compound	symmetry	system	theory	remark	substitution energy [eV]
La$_2$Ag$_3$GaAl$_4$	P$\bar{4}$m2	Pb-for-Ga substitution, 1 of 4 replaced	LDA	doubtful: it includes the strain energy of another functional's geometry	0.50
SrIr$_5$Zn$_7$	C2	In-for-Zn substitution (next to 5 Ir, 1 Sr and 4 Zn), 1 of 14 replaced	PET-MAD-S 1.6 (machine-learned potential)	-	0.25
RuIrCu2Al8	P422	Zn substituting for Cu (next to 8 Al and 2 Ru), 1 in 8	PBEsol	-	0.42
Ca2MgAg3	P-3m1	Hf substituting for Ca (site 2 of 3), 1 in 12	HSE06	-	0.98
CdZn$_3$S$_3$Se	Pma2	Al-for-Cd substitution, 1 of 4 replaced	r²SCAN+D3(BJ)+SOC	doubtful: it includes the strain energy of another functional's geometry	0.67
beta′-Mg$_9$Si$_5$	-	Co-for-Mg substitution (4-fold site), 1 of 18 replaced	r2SCAN	-	1.21
Cs3LaI6	P42/m	K substituting for Cs (next to 2 Cs and 8 I), 1 in 12	r²SCAN+D3(BJ)-ATM+SOC	doubtful: it includes the strain energy of another functional's geometry	0.38
V$_6$IrNi	Pm$\bar{3}$	Au-for-Ir substitution, 1 of 4 replaced	r2SCAN	-	2.05
YPt$_6$B$_2$	P$\bar{3}$1m	Ga-for-B substitution, 1 of 6 replaced	mBEEF	doubtful: it includes the strain energy of another functional's geometry	1.47
Ca$_2$WO$_5$	C2	Ag-for-Ca substitution, 1 of 8 replaced	PBEsol	doubtful: the cell isn't fully relaxed	7.28
Ba$_2$ZnAl$_2$	C2/m	Au-for-Zn substitution, 1 of 7 replaced	BEEF-vdW	doubtful: it includes the strain energy of another functional's geometry	-0.83
MgLa$_3$AlS$_7$	P6$_3$	Cl-for-S substitution (site 3 of 3), 1 of 14 replaced	r2SCAN	-	0.90
Y$_2$Pt$_3$NiGe$_4$	C222	Gd-for-Y substitution, 1 of 6 replaced	r2SCAN	-	0.08
LTO La$_2$CuO$_4$	-	Bi-for-Cu substitution, 1 of 4 replaced	PBEsol	-	1.69
Sr$_2$AlNbO$_6$	Fm$\bar{3}$m	Rh-for-Al substitution, 1 of 4 replaced	SevenNet-l3i5 (machine-learned potential)	-	6.23
Ga$_3$Al$_5$As$_6$Sb$_2$	Cm	Te-for-Sb substitution (next to 3 Al and 1 Ga), 1 of 6 replaced	MACE-MPA-0 (machine-learned potential)	-	-0.29
HfGe$_2$	C2/c	Ta-for-Hf substitution, 1 of 10 replaced	PBEsol	-	1.39
Pb4S2SeTe	Pmm2	Sb substituting for Te, 1 in 4	PBEsol	doubtful	0.99
Hf$_2$CN	I4$_1$/amd	S-for-N substitution, 1 of 8 replaced	optPBE-vdW	doubtful: it includes the strain energy of another functional's geometry	2.34
zincblende BeS	F$\bar{4}$3m	Sb-for-S substitution, 1 of 27 replaced	PBEsol	-	4.77
V$_3$RuNi$_3$Si$_5$	R3m	Cr-for-vanadium substitution (site 2 of 3), 1 of 9 replaced	PBEsol	-	0.68
TaNbCN	P3m1	B-for-C substitution, 1 of 9 replaced	r2SCAN	-	1.50
Ba$_4$As	R$\bar{3}$m	La-for-Ba substitution (12-fold site), 1 of 28 replaced	r2SCAN	-	1.18
LaCuIrGe$_2$	I$\bar{4}$m2	Pd-for-Ir substitution, 1 of 5 replaced	PBEsol	-	-0.63
Ga3AlPSb3	Amm2	Se substituting for Sb (next to 4 Ga), 1 in 12	SevenNet-l3i5 (machine-learned potential)	-	-0.52
CdAl$_4$As$_4$Se	R3m	Ge-for-As substitution (site 1 of 4), 1 of 16 replaced	PET-OMat-S (machine-learned potential)	-	1.63
Nb$_3$WSeTe$_7$	Cm	Sb-for-Nb substitution (site 2 of 3), 1 of 9 replaced	SevenNet-0 (machine-learned potential)	doubtful: it includes the strain energy of another functional's geometry	2.13
monoclinic EuNbO$_4$	-	Ti-for-Eu substitution, 1 of 4 replaced	HSE06	doubtful: it includes the strain energy of another functional's geometry	2.06
IrNi	R$\bar{3}$m	Au-for-Ni substitution, 1 of 16 replaced	LDA	doubtful: it includes the strain energy of another functional's geometry	0.87
SrLaNiO$_4$	Cmcm	Zr-for-La substitution, 1 of 4 replaced	r²SCAN+rVV10	doubtful: it includes the strain energy of another functional's geometry	-0.70
Fe4Co2SnSi	P-4m2	Cu substituting for Fe (13-fold site), 1 in 16	PBEsol	-	0.56
Sc$_2$Si$_3$	Fdd2	Lu-for-Sc substitution, 1 of 12 replaced	HSE06	-	0.19